{"formula": "RhGe₂ (rhodium germanide)", "sg": "Fm3̄m", "case": "on the lattice of RhSn2", "xc": "SCAN", "electronic DOS in a window of about ±0.2 eV centered on the Fermi energy [states/eV per atom]": 0.483, "mean Fermi velocity ⟨vF⟩ [10⁵ m/s]": 6.884}
{"formula": "MoCdInF₆ (molybdenum cadmium indium fluoride)", "sg": "P312", "xc": "HISS", "CBM effective mass [m0]": 0.63}
{"formula": "Ta2VRh", "sg": "P4/mmm", "xc": "DFT (PBEsol)", "volume [Å³ per atom]": 15.4}
{"formula": "CsRbAg₂BrCl₃", "sg": "Cm", "xc": "hybrid DFT (HSE06)", "volume [Å³ per atom]": 33.5}
{"formula": "PdNi2AgSn2", "sg": "Cmmm", "case": "+2.4% biaxial strain in the (100) plane", "xc": "hybrid DFT (HSE06)", "remark": "without LO-TO splitting", "top zone-centre optical mode [cm⁻¹]": 224}
{"formula": "MgZn₅CdO₇ (magnesium zinc cadmium oxide)", "sg": "Cm", "xc": "DFT (LDA)", "theoretical minimum direct band gap [eV]": 0.851}
{"formula": "NaAlSe2", "sg": "C2", "case": "+2.4% uniaxial strain along [010]", "xc": "DFT (r2SCAN)", "E_strain [meV per atom]": 1.311, "stress along the uniaxial loading direction (positive for tension) [GPa]": 0.467}
{"formula": "Au2PdZn", "sg": "P4/mmm", "xc": "hybrid DFT (HSE06)", "lowest zone-center optical phonon frequency (negative if imaginary) [cm⁻¹]": 77.05}